[r2SCAN+D3(BJ)] LaO6ScY2 [Cm]: ΔH_f = -3.78 eV per atom